Crystal; Symmetry; experimental value; Method; Result
Th3C2N; P-3m1; -; DFT-PBEsol; "density 11.19 g/cm³; density of states at the Fermi level 0.43 per eV per atom"
ordered Mg0.5Zn0.5Se2C2N2; P1, No. 1; -; DFT-r2SCAN; "density 2.64 g/cm³; energy above the convex hull of competing phases 352 meV per atom; energy of cohesion 4.48 eV per atom"
MgAlGe; P4/nmm; -; DFT-r2SCAN; "density 3.71 g/cm³; energy above the convex hull of competing phases 135 meV per atom; energy of cohesion 3.12 eV per atom; density of states at the Fermi level 0.33 per eV per atom"
TiGeTe6; C2/m, No. 12; TiGeTe6 (monoclinic): density 6.39 g/cm³ (single crystal, 113 K, X-ray density); r²SCAN+rVV10; "density 5.91 g/cm³; energy of cohesion 3.32 eV per atom"
Cs2SrCl4; Pbam; -; r²SCAN+rVV10; "density 3.18 g/cm³; energy above the convex hull of competing phases 33 meV per atom; energy of cohesion 3.82 eV per atom"
SnF2; Fdd2; "SnF2 (C2/c): cohesive energy 3.81 eV per atom (heats of formation); SnF2 (monoclinic, C2/c): density 4.78 g/cm³ (292 K)"; DFT-r2SCAN; "density 4.65 g/cm³; energy of cohesion 4.03 eV per atom"
PbBaSi2O6; Cmcm, No. 63; -; DFT-r2SCAN; "density 5.26 g/cm³; energy above the convex hull of competing phases -18 meV per atom; energy of cohesion 5.95 eV per atom"
BaAgP3O9; P-6c2; -; r²SCAN+rVV10; "density 3.74 g/cm³; energy above the convex hull of competing phases 55 meV per atom; energy of cohesion 5.33 eV per atom"
Cr3MgK4O12; P-3, No. 147; -; DFT-r2SCAN; "density 2.67 g/cm³; energy above the convex hull of competing phases 11 meV per atom; energy of cohesion 4.66 eV per atom"
Ag2Li; P-3m1, No. 164; -; r²SCAN+rVV10; "density 7.59 g/cm³; energy above the convex hull of competing phases 40 meV per atom; energy of cohesion 2.72 eV per atom; density of states at the Fermi level 0.28 per eV per atom"
cadmium metaarsenate (CdAs2O6); P-31m, No. 162; -; DFT-r2SCAN; "density 5.97 g/cm³; energy above the convex hull of competing phases -65 meV per atom; energy of cohesion 4.06 eV per atom"
Pt2PdFe3; Cmmm, No. 65; -; r²SCAN+rVV10; "density 13.45 g/cm³; energy above the convex hull of competing phases 3 meV per atom; energy of cohesion 5.51 eV per atom; density of states at the Fermi level 0.61 per eV per atom"
BeYI; P-3m1, No. 164; -; DFT-PBE; "density 4.36 g/cm³; energy above the convex hull of competing phases 31 meV per atom; energy of cohesion 3.76 eV per atom; density of states at the Fermi level 0.60 per eV per atom"
Ga2MgTe2Se2; P1, No. 1; -; DFT-r2SCAN; "density 4.70 g/cm³; energy above the convex hull of competing phases 32 meV per atom; energy of cohesion 3.18 eV per atom"
In2ZnSeS3; P2_1/m, No. 11; -; DFT-r2SCAN; "density 4.60 g/cm³; energy of cohesion 3.32 eV per atom"
Cu2MgTh2P4; R-3m, No. 166; -; DFT-r2SCAN; "density 6.76 g/cm³; energy of cohesion 4.91 eV per atom"